Simulation summary

Calculations on trigonal Co4MoNb in P-3m1, trigonal with DFT (r2SCAN) (remark: doubtful) yield a magnetic moment of 1.04 μB per atom.
Calculations on the (001) surface of UPO4Cl in Cmcm (7.0 Å film) with DFT-PBEsol yield a magnetic moment of 0.29 μB per atom.
Calculations on tetragonal Ga2InMgRu8Fe4 in I4/mmm, tetragonal with DFT-PBEsol yield a magnetic moment of 0.73 μB per atom.
Calculations on a slab cut parallel to the (111) plane of Rh3Ti (about 13 Å thick, with Co for the outermost Rh) with DFT-PBEsol yield a magnetic moment of 0.31 μB per atom.
Calculations on hexagonal Fe6BGe2 in P-62m, hexagonal with DFT (LDA) yield a magnetic moment of 1.38 μB per atom.
Measurements on MnRhSb (F-43m) find a saturation moment per atom of 1.21 μB (C1_b half-Heusler). Calculations on MnRhSb in F-43m with DFT-PBEsol yield a magnetic moment of 1.07 μB per atom.
With WC, we obtain for a cubic MnRb2I6(111) slab in Fm-3m, cubic (19.2 Å film) a magnetic moment of 0.33 μB per atom.
Calculations on the (100) surface of Cs2ReFBr5 in I4mm (3.7 Å film) with DFT (r2SCAN) (remark: not the ground state) yield a magnetic moment of 0.33 μB per atom.
With HISS, we obtain for a slab cut parallel to the (001) plane of VTi2HfO8 (about 10 Å thick (on the ordered crystal's own axes), with Se for the outermost O) a magnetic moment of 0.12 μB per atom.
With DFT (r2SCAN), we obtain for a hexagonal PdCo(11-20) slab in P-6m2, hexagonal (5.3 Å film) a magnetic moment of 1.16 μB per atom.
Calculations on the (100) surface of tetragonal gadolinium ditelluride (GdTe2) in P4/nmm, tetragonal (4.4 Å film) with DFT-PBEsol (remark: doubtful) yield a magnetic moment of 2.32 μB per atom.
Calculations on the (111) surface of Co8N in Fm-3m (12.3 Å film) with HISS (remark: doubtful: the run may have ended in a false, metastable or unconverged electronic or spin state) yield a magnetic moment of 1.67 μB per atom.
Calculations on cubic CoUSrBaO6 in F-43m, cubic with DFT-PBEsol (remark: doubtful) yield a magnetic moment of 0.30 μB per atom.
Calculations on a cubic AlFeMnW(110) slab in F-43m, cubic (8.2 Å film) with SOGGA yield a magnetic moment of 0.46 μB per atom.
Calculations on the (101) surface of Sc2ZrCo3 in P4/mmm (11.8 Å film) with DFT-PBEsol yield a magnetic moment of 0.11 μB per atom.
With DFT (r2SCAN), we obtain for a slab cut parallel to the (100) plane of GaIr2CaSi (about 8 Å thick (on the ordered crystal's own axes), with Eu for the outermost Ca) a magnetic moment of 0.70 μB per atom.
With vdW-DF-cx, we obtain for a monoclinic Zn6Cu2Mn(010) slab in C2/m, monoclinic (3.8 Å film) (remark: not the ground state) a magnetic moment of 0.40 μB per atom.
With r²SCAN+D3(BJ)-ATM, we obtain for cubic RuTiSr2O6 in Fm-3m, cubic a magnetic moment of 0.20 μB per atom.
Calculations on trigonal Co3Mn2Ge in P-3m1, trigonal with DFT (r2SCAN) yield a magnetic moment of 1.50 μB per atom.
With PBEsol+SOC, we obtain for an orthorhombic CoMnGe(001) slab in Pnma, orthorhombic (3.5 Å film) a magnetic moment of 1.48 μB per atom.
With BEEF-vdW, we obtain for trigonal TiLiTe2 in P-3m1, trigonal a magnetic moment of 0.25 μB per atom.
Calculations on the (110) surface of CrTi2Te4 in C2/m (3.6 Å film) with TASK yield a magnetic moment of 0.86 μB per atom.
Calculations on a trigonal FeRaLiF6(11-20) slab in P312, trigonal (5.3 Å film) with hybrid DFT (HSE06) yield a magnetic moment of 0.56 μB per atom.
With HSE12s, we obtain for tetragonal CoSmSb2 in P4/nmm, tetragonal a magnetic moment of 1.97 μB per atom.